bare W(110), surface W atom (bonded to 10 W, and to Cl of the adsorbate; level with the adsorbate-free surface's top heavy atom; one of 2 alike) beside reacted SiH3Cl (split into SiH3 (on W) and Cl (on W)), coverage 0.88 per nm²
functional: PBEsol ΔSCF on r²SCAN+rVV10 geometries
remark: its lab check passed, but had no case like this; other products may be lower
W 4f7/2 binding energy (referenced to the Fermi level, calibrated to one measured line): 31.26 eV
ΔBE(W 4f7/2) vs. the substrate peak: -0.13 eV